Simulation summary

Crystal  Symmetry  Functional  Density ρ [g/cm^3]  E_hull (compound itself excluded from the hull) [meV per atom]  Cohesive energy [eV atom⁻¹]
KLiGa2H8  R-3  DFT (r2SCAN)  2.08  11  2.43
Cs2MgPb4  Cmc21, orthorhombic  DFT (PBE)  5.41  26  2.27